DFT results

Within DFT (r2SCAN), vacancy-mediated migration of Mo in hafnium (No. 194) (on Hf's site, paired with a vacancy of Hf) (remark: not checked against measurements) is found to have an in-plane migration barrier, (001) plane of 0.68 eV, an Em (3D), upper bound of 0.74 eV, an energy of the highest solute–vacancy exchange transition state above the lowest-energy solute–vacancy pair of 0.68 eV and an impurity–vacancy binding energy (positive if attractive) of 0.16 eV. Within DFT (r2SCAN), vacancy-mediated migration of Ru in iridium monosilicide (No. 62) (on Ir's site, paired with a vacancy of Ir, axes b < a < c) (remark: not checked against measurements; an upper bound; activation energies built on it missed their lab check) is found to have an in-plane migration barrier, (100) plane of 2.90 eV, an Em (3D), upper bound of 3.10 eV and an energy of the highest solute–vacancy exchange transition state above the lowest-energy solute–vacancy pair of 2.64 eV. Within DFT-PBEsol, diffusion of the interstitial B in bulk C11b MoSi2 (remark: not checked against measurements) is found to have a migration energy barrier of 1.95 eV. Within PBEsol on r2SCAN geometries, vacancy-mediated migration of Hf in trimolybdenum silicide (No. 223) (on Mo's site, paired with a vacancy of Mo) (remark: not checked against measurements; activation energies built on it missed their lab check) is found to have a 3D migration barrier of 3.60 eV and an energy of the highest solute–vacancy exchange transition state above the lowest-energy solute–vacancy pair of 3.60 eV. Vacancy-mediated migration of Ti in zirconium carbide (No. 225) (on Zr's site, paired with a vacancy of Zr) was studied in optB86b-vdW on r2SCAN geometries (remark: not checked against measurements; a lower path may be missing; activation energies built on it missed their lab check), where its 3D migration barrier equals 5.15 eV and its energy of the highest solute–vacancy exchange transition state above the lowest-energy solute–vacancy pair equals 4.78 eV. Within optB86b-vdW on r2SCAN geometries, vacancy-mediated migration of Ca in gold (No. 225) (on Au's site, paired with a vacancy of Au) (remark: not checked against measurements) is found to have a 3D migration barrier of 0.47 eV, an energy of the highest solute–vacancy exchange transition state above the lowest-energy solute–vacancy pair of 0.36 eV and an impurity–vacancy binding energy (positive if attractive) of 0.07 eV. Within optB86b-vdW on r2SCAN geometries, interstitial Rh diffusion in titanium nitride (No. 225) (remark: not checked against measurements) is found to have a 3D migration barrier of 0.50 eV and a transition-state solution energy of Rh, highest saddle, vs. elemental bulk Rh of 9.86 eV. Na migration by the vacancy mechanism in OsAl (Pm-3m) (on Os's site, paired with a vacancy of Os) was studied in PBEsol on r2SCAN geometries (remark: not checked against measurements; an upper bound; activation energies built on it missed their lab check), where its 3D migration barrier equals 3.06 eV and its energy of the highest solute–vacancy exchange transition state above the lowest-energy solute–vacancy pair equals 0.81 eV. Within DFT (r2SCAN), diffusion of the interstitial N along the coincidence interface of C54 TiSi2(001) with N-terminated wurtzite AlN(000-1) (matched at 4:9 surface cells, rotated by 0.1°, AlN strained by 2.5% and 1.9%, with a the shortest axis and c the longest) (remark: this method missed its lab check; an idealized interface) is found to have a diffusion barrier along [110] of 1.72 eV, a migration energy in the plane, orthogonal to [110] of 1.72 eV, a migration barrier along the easiest direction, referenced to bulk of 0.79 eV and a migration barrier in the easiest direction minus the bulk's, plus the segregation energy of -1.37 eV. Within optB86b-vdW on r2SCAN geometries, Fe migration by the interstitial mechanism in NbN (P-6m2) (remark: not checked against measurements) is found to have a 3D migration barrier of 3.00 eV and a transition-state solution energy of Fe, highest saddle, vs. elemental bulk Fe of 9.23 eV. Hf migration by the vacancy mechanism in zinc-blende GaAs (F-43m) (path: the lowest for long-range travel, on Ga's site, paired with a vacancy of Ga, charge -2) was studied in hybrid DFT (HSE06), where its Em equals 1.95 eV. Within DFT (r2SCAN), interstitial Mn diffusion in zinc-blende Si0.5Ge0.5 (No. 216) (an ordered alloy, path: the lowest for long-range travel, charge 0) (remark: an unconfirmed saddle; not checked against measurements) is found to have an Em of 0.58 eV, a volume of migration, defined as +∂Em/∂p of 4.9 Å³, a minimum ∂Em/∂ε_biax over orientations, (001) plane, tensile strain positive of -38 meV/%, a rate of change of the diffusion barrier with equibiaxial tensile strain in the (001) plane, highest value over orientations of -24 meV/%, a smallest signed change in migration barrier per unit tensile strain over all orientations, uniaxial stress along [110] of -22 meV/% and a highest change in migration barrier per unit tensile strain over all orientations, uniaxial stress along [110] of -6 meV/%. Within PBEsol on r2SCAN geometries, vacancy-mediated migration of Ga in tungsten carbide (No. 187) (on C's site, paired with a vacancy of C) (remark: not checked against measurements; activation energies built on it missed their lab check) is found to have an in-plane migration barrier, (001) plane of 3.17 eV, an Em (3D), upper bound of 6.06 eV and an energy of the highest solute–vacancy exchange transition state above the lowest-energy solute–vacancy pair of 2.05 eV. Within optB86b-vdW on r2SCAN geometries, vacancy-mediated migration of In in ruthenium aluminide (No. 221) (on Ru's site, paired with a vacancy of Ru) (remark: not checked against measurements; an upper bound; activation energies built on it missed their lab check) is found to have a 3D migration barrier of 2.35 eV and an energy of the highest solute–vacancy exchange transition state above the lowest-energy solute–vacancy pair of 1.87 eV. Co migration by the interstitial mechanism in zinc-blende ZnS (F-43m) (path: the lowest for long-range travel, charge +1) was studied in hybrid DFT (HSE06) (remark: not checked against measurements), where its Em equals 0.60 eV, its volume of migration, defined as +∂Em/∂p equals 6.6 Å³, its minimum ∂Em/∂ε_biax over orientations, (001) plane, tensile strain positive equals -37 meV/%, its rate of change of the diffusion barrier with equibiaxial tensile strain in the (001) plane, highest value over orientations equals -20 meV/%, its smallest signed change in migration barrier per unit tensile strain over all orientations, uniaxial stress along [110] equals -29 meV/% and its highest change in migration barrier per unit tensile strain over all orientations, uniaxial stress along [110] equals -5 meV/%. Vacancy-mediated migration of Hf in divanadium nitride (No. 162) (on V's site, paired with a vacancy of V) was studied in RPBE on r2SCAN geometries (remark: not checked against measurements; activation energies built on it missed their lab check), where its 3D migration barrier equals 2.51 eV and its energy of the highest solute–vacancy exchange transition state above the lowest-energy solute–vacancy pair equals 1.98 eV.